First-principles data

| Compound | Symmetry | Theory | Magnetization M [μB/atom] |
|---|---|---|---|
| Ba2Ge | No. 62 | DFT (r2SCAN) | 0.00 |